crystal, functional, q_ads (Bader) [e], adsorption-induced work function change at a coverage of one adsorbate per 1.12 nm² [eV], wavenumber of the stiffest harmonic adsorbate mode [cm^-1]
CH3CH2CH2/Mo(110), rev-vdW-DF2, -0.50, -0.63, 3016